Simulation summary

With HSE06, we obtain for the IrCo7Ni2(1 1 0) surface (C2/m, No. 12) (9.8 Å film) (remark: doubtful) a workfunction of 4.35 eV.